Computed values

formula  case  functional  remark  ¹⁷O quadrupolar coupling constant C_Q [MHz]
amorphous InGaZnO4  O atom (bonded to 1 In and 2 Ga; 2.90 Å from the defect) at an O vacancy holding two H (charge +2; as one H on metal and a hydroxyl; the missing O was bonded to 2 In and 1 Ga; nearest metals Ga at 1.8 Å, In at 2.1 Å, In at 3.0 Å, Ga at 3.7 Å and Ga at 3.7 Å)  HSE06 on r2SCAN geometries  such values missed their lab check; a learned potential made the glass  4.59